Computed values

| Formula | System | Theory | Remark | Lattice heat conductivity for 1 × 10¹⁷ defects per cubic centimetre at 300 K [W m⁻¹ K⁻¹] | κ_lat(300 K) at a defect concentration of 1×10¹⁸ cm⁻³ [W m⁻¹ K⁻¹] | Phononic thermal conductivity at 300 K with 1 × 10¹⁹ defects per cubic centimetre [W m⁻¹ K⁻¹] | κ_latt(300 K) at a defect concentration of 1×10²⁰ cm⁻³ [W m⁻¹ K⁻¹] | Lattice thermal conductivity (LTC) with 1 × 10^21 defects/cm^3 at T = 300 K [W m⁻¹ K⁻¹] |
|---|---|---|---|---|---|---|---|---|
| 3C-SiC | H in an interstitial position (Hᵢ), defects of charge -1, ignoring scattering from mobile carriers | HSE06 (partly with r²SCAN force constants) + T-matrix and Boltzmann transport | the same calculation in r2SCAN missed its lab check on dopants that give free carriers; the defect's scattering is probably a little low; may not be converged in the phonon mesh | 541 | 534 | 489 | 346 | 183 |